DFT results

1. C40 TaSi₂ (space group P6₂22, no. 180), Si 2p core level, reference: silicon, in space group 227: r2SCAN electron binding energy with the Fermi level taken as zero 99.24 eV, binding energy shift ΔEB 0.45 eV, initial-state term of the binding energy shift ΔEB 0.75 eV, core-hole screening contribution to the binding energy shift -0.30 eV